Calculated properties

a-InGaZnO$_4$ obtained at a quenching rate of 270 K ps⁻¹, Zn atom (bonded to 4 O at 1.95 to 2.02 Å), defect-free quenched configuration #7
functional: r2SCAN
remark: such values missed their lab check; a learned potential made the glass
quadrupole coupling C_Q of ⁶⁷Zn: 10.0 MHz
field-gradient asymmetry η: 0.47